the gas-phase dissociative ionization e⁻ + GeMe2(NH2)2 → GeMe2(NH2) + NH2⁺ + 2 e⁻ was studied in CCSD(T)//ωB97X-D3(BJ) (remark: not checked against measurements), where its thermochemical threshold at 0 K equals 14.93 eV.